First-principles data

InGaZnO₄ with an amorphous structure, O atom (neighbours Ga at 1.93 Å (which has 4 O), Zn at 1.96 Å (3 O), In at 2.13 Å (5 O), In at 2.48 Å (5 O); 2.03 Å from the defect) at an O vacancy (charge +2; the missing O was bonded to 2 In and 1 Zn; nearest metals In at 1.9 Å, In at 2.3 Å, Zn at 2.4 Å, Ga at 3.4 Å and Ga at 3.5 Å) by HSE06 ΔSCF on r²SCAN geometries (remark: not checked against measurements; a learned potential made the glass; includes a lasting rearrangement of the glass; without the cell's charged background, about 0.2 eV higher per unit of positive charge) => O 1s XPS binding energy shift vs. the mean over O atoms in the defect-free film 0.79 eV
dried amorphous SiO2, with strained, exposed Si and 1.4 free OH per nm², O atom (bonded to C and Hf, and to Si of the surface) of intact adsorbed Hf(MeCp)2Me(OMe), coverage 0.69 per nm² by PBEsol ΔSCF on r²SCAN+rVV10 geometries (remark: not checked against measurements; one small patch, and a learned potential made the glass; the surface is metastable, as it has a lower form) => core-level O 1s binding-energy shift (relative to O bonded to C and Hf in gaseous Hf(MeCp)2Me(OMe)) 1.83 eV